DFT results

[hybrid DFT (HSE06)] Pt3In2 (space group #194), lutetium-for-indium substitution (site 1 of 3), 1 in 16: substitution energy = -1.7 eV